DFT results

When a sheet of HfSnSeS3 (+0.8% uniaxial strain in its plane, at right angles to a shortest lattice vector) is calculated with revPBE, the mean electron mass is 0.35 m_e.

We ran RPBE on Mg2TiSiO6 in R3 and found that its mean electron mass is 2.24 m_e.

When Cd4S3Se in R3m is calculated with MS2, the mean electron mass is 0.13 m_e.

When GaVC2 in R3m is calculated with GGA-PBE, the mean electron mass is 0.59 m_e.

When LaHfNO2 in Pmma (at 3 GPa) is calculated with r²SCAN, the mean electron mass is 0.55 m_e.

We ran GGA-PBEsol on Rb12IClBr10 in C2/m (at 1.5 GPa) and found that its mean electron mass is 0.30 m_e.

When Ga5AlAs6 in Cm (+1% biaxial strain in the (001) plane) is calculated with GGA-PBE (remark: doubtful: the gap is so narrow that the bands may be inverted), the mean electron mass is 0.02 m_e.

When barium fluorotitanate (BaTiF6) in R-3 (keeping the BaSnF6 lattice) is calculated with GGA-PBEsol (remark: doubtful), the mean electron mass is 5.60 m_e.

When Au2ZnO4 in I4_1/amd is calculated with r²SCAN, the mean electron mass is 0.70 m_e.

When HfSnSi2O8 in I-4m2 is calculated with GGA-PBE, the mean electron mass is 0.42 m_e.

We ran revTPSS on corundum-type rhodium sesquioxide (biaxially strained by +1.5% in the (10-10) plane, cell otherwise fixed) (remark: doubtful) and found that its mean electron mass is 2.45 m_e.

We ran GGA-PBEsol on SnSiO4 in Cmmm ((001) in-plane biaxial strain of +1%) and found that its mean electron mass is 0.26 m_e.

When Cd3ZnSe4 in P3m1 is calculated with GGA-PBEsol, the mean electron mass is 0.06 m_e.

When ScInAl2N4 in P3m1 ((11-20) in-plane biaxial strain of -2.25%) is calculated with GGA-PBE, the mean electron mass is 0.28 m_e.

When PbTaSbO6 in F-43m is calculated with GGA-PBEsol, the mean electron mass is 0.35 m_e.

When SnWO5 in Pmc2_1 is calculated with GGA-PBEsol, the mean electron mass is 1.28 m_e.

When W3MoSe4Te4 in Pm (+2.4% uniaxial strain along [100]) is calculated with rev-vdW-DF2, the mean electron mass is 0.53 m_e.

We ran r2SCAN+D4 on InGa4AlSb6 in R3 (remark: doubtful: the gap is so narrow that the bands may be inverted) and found that its mean electron mass is 0.04 m_e.

We ran PW91 on Sr3Zr2HfO9 in P-3m1 (keeping the Ba3Zr2HfO9 lattice) and found that its mean electron mass is 0.52 m_e.

We ran GGA-PBEsol on Pb5Se2Te3 in C2/m ((001) in-plane biaxial strain of +1%) and found that its mean electron mass is 0.13 m_e.

We ran mBJ on clinoenstatite (magnesium metasilicate) in P2_1/c ((010) in-plane biaxial strain of -0.8%) and found that its mean electron mass is 0.50 m_e.

When Y4AsO4Cl in P2/m (-1% uniaxial strain parallel to [010]) is calculated with LDA, the mean electron mass is 0.62 m_e.

When YAgSTe in Pmm2 is calculated with GLLB-SC, the mean electron mass is 0.46 m_e.

When SnSi3C4 in Amm2 is calculated with r²SCAN, the mean electron mass is 0.29 m_e.